Calculated properties

According to HISS, O on P's site next to Zn on Ga's site in zinc-blende GaP (F-43m) (net spin 0 μB at charge 0 and 1 μB at charge -1) (remark: one charge is never the lowest (negative U); from an extrapolated curve; such values missed their lab check) has a relaxation energy in charge state -1, from the equilibrium geometry of charge state 0 of 0.24 eV.

According to HSE06-D3(BJ)//r2SCAN+rVV10, the reaction O-H* + Hf(MeCp)2Me(OMe) → O-Hf(MeCp)2(OMe)* + CH4 (Hf(MeCp)2Me(OMe) = methoxo(methyl)bis(methylcyclopentadienyl)hafnium) at a full inhibitor layer of acetylacetone (enol) (bound by Hacac + OH* → C5H7O2* + H2O; 3.3 per nm²) on a-HfO2 with a surface OH coverage of 6.7 per nm² (slab cell with a surface area of 1.19 nm²) (remark: not checked against measurements; a surface atom is drawn up, over an unknown barrier; one patch of a glass that a learned potential made) has an E(adsorbed products) − E(separated reactants) of 0.17 eV.